First-principles data

formula, space group, system, method, remark, defect formation energy [eV]
Ca2MgPd3Sb4, P-4m2, "neutral Sb vacancy (site 1 of 3), 30-atom cell, from the pure elements", DFT (r2SCAN), -, 0.6
In8SSe7, P3m1, "neutral Se vacancy (V_Se) (site 7 of 7), 48-site supercell, all Δμ = 0 relative to the elemental phases", GAM, doubtful: it includes the strain energy of another functional's geometry, 1.5
Ca2GeSe4Sn, P2/m, "neutral Se vacancy (V_Se) (next to 3 Ca, 1 Ge and 2 Sn), 32-site supercell, all Δμ = 0 relative to the elemental phases", DFT (r2SCAN), -, 2.9
HfN5NbZr3, I4mm, "neutral Hf-on-Zr antisite (Hf_Zr) (site 2 of 3), 50-site supercell, all Δμ = 0 relative to the elemental phases", r2SCAN+SOC, doubtful: it includes the strain energy of another functional's geometry, 0.1
GaIn3S2Se2, Cm, "neutral In vacancy (V_In) (next to 1 In, 2 S and 1 Se), 24-site supercell, all Δμ = 0 relative to the elemental phases", r2SCAN+D3(BJ)-ATM, doubtful: it includes the strain energy of another functional's geometry, 3.8
CdNa2O4Sn, P2/m, "neutral Na-on-Sn antisite (Na_Sn), 32-site supercell, all Δμ = 0 relative to the elemental phases", N12, doubtful: it includes the strain energy of another functional's geometry, 5.2
LaMn4Si4Y, P4/mmm, "neutral Mn-on-Si antisite (Mn_Si) (4-fold site), 30-site supercell, all Δμ = 0 relative to the elemental phases", r2SCAN+rVV10, doubtful: it includes the strain energy of another functional's geometry, 2.8
N8Sc3Zr5, R-3m, "neutral N vacancy (V_N) (next to 2 Sc and 4 Zr), 32-site supercell, all Δμ = 0 relative to the elemental phases", DFT (PBEsol), -, 3.7